Simulation summary

[detailed balance with unit sticking on optB88-vdW//rev-vdW-DF2] BH₂OC(CH₃)(CHC(CH₃)(O)) on Ru(10-11) (remark: the same calculation in rev-vdW-DF2 missed its lab check on binding energies; some starts fell apart, so it may be short-lived): lg(k_des/s⁻¹) at T = 200 °C = -11.3, lg(k_des/s⁻¹) at T = 300 °C = -6.0, lg(k_des/s⁻¹) at T = 400 °C = -2.4
[detailed balance with unit sticking on rev-vdW-DF2] Cl adatom on the Al-terminated (100) surface of RuAl (remark: this method missed its lab check on binding energies): lg(k_des/s⁻¹) at T = 200 °C = -30.5, lg(k_des/s⁻¹) at T = 300 °C = -22.8, lg(k_des/s⁻¹) at T = 400 °C = -17.4
[detailed balance with unit sticking on RPBE//rev-vdW-DF2] molecularly adsorbed 1,3-cyclopentadiene on Mo(110) (remark: the same calculation in rev-vdW-DF2 missed its lab check on binding energies): lg(k_des/s⁻¹) at T = 200 °C = 6.1, lg(k_des/s⁻¹) at T = 300 °C = 8.1, lg(k_des/s⁻¹) at T = 400 °C = 9.6
[detailed balance with unit sticking on rev-vdW-DF2] cyclo[CH(SiCl3)CHCHCHCH] adsorbed on Si-terminated CoSi2(111) (remark: this method missed its lab check on binding energies): lg(k_des/s⁻¹) at T = 200 °C = 10.4, lg(k_des/s⁻¹) at T = 300 °C = 11.6, lg(k_des/s⁻¹) at T = 400 °C = 12.5
[detailed balance with unit sticking on optB88-vdW//rev-vdW-DF2] SiCl₃N(C(CH₃)(NCH(CH₃)₂))(CH(CH₃)₂) on a CoSi(100) surface with Co and Si atoms in its terminating layer (remark: the same calculation in rev-vdW-DF2 missed its lab check on binding energies; a lower, chelated state may have been missed): lg(k_des/s⁻¹) at T = 200 °C = 7.5, lg(k_des/s⁻¹) at T = 300 °C = 9.4, lg(k_des/s⁻¹) at T = 400 °C = 10.7
[detailed balance with unit sticking on rev-vdW-DF2] SiHBr₃ adsorbed on the Si-terminated TaSi₂(10-12) surface (remark: this method missed its lab check on binding energies): lg(k_des/s⁻¹) at T = 200 °C = 12.1, lg(k_des/s⁻¹) at T = 300 °C = 12.9, lg(k_des/s⁻¹) at T = 400 °C = 13.3
[detailed balance with unit sticking on optB88-vdW//rev-vdW-DF2] CH3C(CH2)CH3 adsorbed on Al-terminated Al3Ti(110) (remark: the same calculation in rev-vdW-DF2 missed its lab check on binding energies): lg(k_des/s⁻¹) at T = 200 °C = 10.3, lg(k_des/s⁻¹) at T = 300 °C = 11.1, lg(k_des/s⁻¹) at T = 400 °C = 11.7
[detailed balance with unit sticking on rev-vdW-DF2] chlorine adatom on the (110) surface of tungsten (remark: this method missed its lab check on binding energies): lg(k_des/s⁻¹) at T = 200 °C = -30.4, lg(k_des/s⁻¹) at T = 300 °C = -22.6, lg(k_des/s⁻¹) at T = 400 °C = -17.1
[detailed balance with unit sticking on rev-vdW-DF2] SiCl2 adsorbed on Si/Ti-terminated Ti5Si3(0001) (remark: this method missed its lab check on binding energies; the program warned about an electronic state; some starts fell apart, so it may be short-lived): lg(k_des/s⁻¹) at T = 200 °C = -19.8, lg(k_des/s⁻¹) at T = 300 °C = -13.3, lg(k_des/s⁻¹) at T = 400 °C = -8.8
[detailed balance with unit sticking on optB88-vdW//rev-vdW-DF2] BH2N(C(CH3)(NCH3))(CH3) adsorbed on Ir(111) (remark: the same calculation in rev-vdW-DF2 missed its lab check on binding energies; a bond is so stretched that an adsorbate may be little more than its pieces; some starts fell apart, so it may be short-lived): lg(k_des/s⁻¹) at T = 200 °C = -8.1, lg(k_des/s⁻¹) at T = 300 °C = -3.1, lg(k_des/s⁻¹) at T = 400 °C = 0.4
[detailed balance with unit sticking on r2SCAN+rVV10//rev-vdW-DF2] SiI₃N(CH₃)₂ on tetragonal WSi₂(112) with Si termination (remark: the same calculation in rev-vdW-DF2 missed its lab check on binding energies): lg(k_des/s⁻¹) at T = 200 °C = 6.6, lg(k_des/s⁻¹) at T = 300 °C = 8.8, lg(k_des/s⁻¹) at T = 400 °C = 10.3
[detailed balance with unit sticking on optB88-vdW//rev-vdW-DF2] cyclo[C(CH₂CH₃)(SiH₃)CHCHCHCH] on the Si termination of IrSi(011) (axis setting b < a < c) (remark: the same calculation in rev-vdW-DF2 missed its lab check on binding energies): lg(k_des/s⁻¹) at T = 200 °C = 1.8, lg(k_des/s⁻¹) at T = 300 °C = 4.8, lg(k_des/s⁻¹) at T = 400 °C = 6.9
[detailed balance with unit sticking on r2SCAN+rVV10//rev-vdW-DF2] CH₃I adsorbed on the Al-terminated Al₃Ta(110) surface (remark: the same calculation in rev-vdW-DF2 missed its lab check on binding energies): lg(k_des/s⁻¹) at T = 200 °C = 10.3, lg(k_des/s⁻¹) at T = 300 °C = 11.0, lg(k_des/s⁻¹) at T = 400 °C = 11.5
[detailed balance with unit sticking on rev-vdW-DF2] fluorine adatom on the (211) surface of rhodium (remark: this method missed its lab check on binding energies): lg(k_des/s⁻¹) at T = 200 °C = -30.9, lg(k_des/s⁻¹) at T = 300 °C = -23.0, lg(k_des/s⁻¹) at T = 400 °C = -17.5
[detailed balance with unit sticking on r2SCAN+rVV10//rev-vdW-DF2] AlH₃ on the Al/Co-terminated (110) surface of CoAl (remark: the same calculation in rev-vdW-DF2 missed its lab check on binding energies; the slab's lower magnetic state isn't used): lg(k_des/s⁻¹) at T = 200 °C = -27.8, lg(k_des/s⁻¹) at T = 300 °C = -20.2, lg(k_des/s⁻¹) at T = 400 °C = -15.0
[detailed balance with unit sticking on r2SCAN+rVV10//rev-vdW-DF2] MoO₂Br₂ on tetragonal MoSi₂(112) with Si termination (remark: the same calculation in rev-vdW-DF2 missed its lab check on binding energies; some starts fell apart, so it may be short-lived): lg(k_des/s⁻¹) at T = 200 °C = -16.6, lg(k_des/s⁻¹) at T = 300 °C = -10.6, lg(k_des/s⁻¹) at T = 400 °C = -6.4
[detailed balance with unit sticking on rev-vdW-DF2] Ti(C₆H₆)₂ on the N/Ti-terminated (100) surface of TiN (remark: this method missed its lab check on binding energies): lg(k_des/s⁻¹) at T = 200 °C = 7.5, lg(k_des/s⁻¹) at T = 300 °C = 9.1, lg(k_des/s⁻¹) at T = 400 °C = 10.2
[detailed balance with unit sticking on r2SCAN+rVV10//rev-vdW-DF2] MoF5 adsorbed on Si-terminated Mo5Si3(110) (remark: the same calculation in rev-vdW-DF2 missed its lab check on binding energies; some starts fell apart, so it may be short-lived): lg(k_des/s⁻¹) at T = 200 °C = -10.6, lg(k_des/s⁻¹) at T = 300 °C = -5.5, lg(k_des/s⁻¹) at T = 400 °C = -1.9
[detailed balance with unit sticking on r2SCAN+rVV10//rev-vdW-DF2] Ti(CH3)2Cp2 adsorbed on Si-terminated C54-TiSi2(111) (remark: the same calculation in rev-vdW-DF2 missed its lab check on binding energies): lg(k_des/s⁻¹) at T = 200 °C = 10.4, lg(k_des/s⁻¹) at T = 300 °C = 11.6, lg(k_des/s⁻¹) at T = 400 °C = 12.3
[detailed balance with unit sticking on rev-vdW-DF2] TiF₃ adsorbed on Al-terminated γ-TiAl(110) (remark: this method missed its lab check on binding energies): lg(k_des/s⁻¹) at T = 200 °C = -9.5, lg(k_des/s⁻¹) at T = 300 °C = -4.7, lg(k_des/s⁻¹) at T = 400 °C = -1.4
[detailed balance with unit sticking on r2SCAN+rVV10//rev-vdW-DF2] H2O adsorbed on Cu(111) (remark: the same calculation in rev-vdW-DF2 missed its lab check on binding energies): lg(k_des/s⁻¹) at T = 200 °C = 10.2, lg(k_des/s⁻¹) at T = 300 °C = 10.8, lg(k_des/s⁻¹) at T = 400 °C = 11.3
[detailed balance with unit sticking on rev-vdW-DF2] AlH(CH3)Cl adsorbed on Al/Ni-terminated NiAl(110) (remark: this method missed its lab check on binding energies): lg(k_des/s⁻¹) at T = 200 °C = -2.6, lg(k_des/s⁻¹) at T = 300 °C = 0.8, lg(k_des/s⁻¹) at T = 400 °C = 3.2
[detailed balance with unit sticking on r2SCAN+rVV10//rev-vdW-DF2] HMe-amd adsorbed on Co(0001), HMe-amd: N,N'-dimethylacetamidine (remark: the same calculation in rev-vdW-DF2 missed its lab check on binding energies): lg(k_des/s⁻¹) at T = 200 °C = 1.3, lg(k_des/s⁻¹) at T = 300 °C = 4.4, lg(k_des/s⁻¹) at T = 400 °C = 6.6
[detailed balance with unit sticking on r2SCAN+rVV10//rev-vdW-DF2] adsorbed CH₃C(CH₃)NH on ε-TaN(10-11) (N termination) (remark: the same calculation in rev-vdW-DF2 missed its lab check on binding energies): lg(k_des/s⁻¹) at T = 200 °C = -16.2, lg(k_des/s⁻¹) at T = 300 °C = -10.2, lg(k_des/s⁻¹) at T = 400 °C = -5.9
[detailed balance with unit sticking on r2SCAN+rVV10//rev-vdW-DF2] surface-bound SiH₄ on PtSi (011) in the b < a < c axis setting, Si-terminated (remark: the same calculation in rev-vdW-DF2 missed its lab check on binding energies): lg(k_des/s⁻¹) at T = 200 °C = 11.6, lg(k_des/s⁻¹) at T = 300 °C = 11.8, lg(k_des/s⁻¹) at T = 400 °C = 11.9
[detailed balance with unit sticking on optB88-vdW//rev-vdW-DF2] SiH2Cl2 adsorbed on Si-terminated MnP-type RhSi(011) (axes b < a < c) (remark: the same calculation in rev-vdW-DF2 missed its lab check on binding energies; some starts fell apart, so it may be short-lived): lg(k_des/s⁻¹) at T = 200 °C = 10.4, lg(k_des/s⁻¹) at T = 300 °C = 11.2, lg(k_des/s⁻¹) at T = 400 °C = 11.8
[detailed balance with unit sticking on rev-vdW-DF2] CH₄ adsorbed on the Si-terminated Mo₃Si(110) surface (remark: this method missed its lab check on binding energies): lg(k_des/s⁻¹) at T = 200 °C = 11.2, lg(k_des/s⁻¹) at T = 300 °C = 11.2, lg(k_des/s⁻¹) at T = 400 °C = 11.3
[detailed balance with unit sticking on RPBE//rev-vdW-DF2] SiHCl₃/δ-Ni₂Si(100) (Ni-terminated, axes b < a < c) (remark: the same calculation in rev-vdW-DF2 missed its lab check on binding energies; some starts fell apart, so it may be short-lived): lg(k_des/s⁻¹) at T = 200 °C = 10.4, lg(k_des/s⁻¹) at T = 300 °C = 11.4, lg(k_des/s⁻¹) at T = 400 °C = 12.1
[detailed balance with unit sticking on rev-vdW-DF2] adsorbed C₂H₂ on Al-terminated θ-CuAl₂(001) (remark: this method missed its lab check on binding energies): lg(k_des/s⁻¹) at T = 200 °C = -6.4, lg(k_des/s⁻¹) at T = 300 °C = -2.4, lg(k_des/s⁻¹) at T = 400 °C = 0.4
[detailed balance with unit sticking on r2SCAN+rVV10//rev-vdW-DF2] SiH₄ on the Sc/Si-terminated ScSi(010) surface (c < a < b setting) (remark: the same calculation in rev-vdW-DF2 missed its lab check on binding energies): lg(k_des/s⁻¹) at T = 200 °C = 3.1, lg(k_des/s⁻¹) at T = 300 °C = 5.2, lg(k_des/s⁻¹) at T = 400 °C = 6.7
[detailed balance with unit sticking on RPBE//rev-vdW-DF2] Al(CH₂CHCH₂)Cl₂ on the Al/Ir-terminated (110) surface of IrAl (remark: the same calculation in rev-vdW-DF2 missed its lab check on binding energies): lg(k_des/s⁻¹) at T = 200 °C = 5.1, lg(k_des/s⁻¹) at T = 300 °C = 7.6, lg(k_des/s⁻¹) at T = 400 °C = 9.3
[detailed balance with unit sticking on RPBE//rev-vdW-DF2] CpH* on HfN(100) (Hf/N termination) (remark: the same calculation in rev-vdW-DF2 missed its lab check on binding energies; the program warned about an electronic state): lg(k_des/s⁻¹) at T = 200 °C = 11.4, lg(k_des/s⁻¹) at T = 300 °C = 12.5, lg(k_des/s⁻¹) at T = 400 °C = 13.2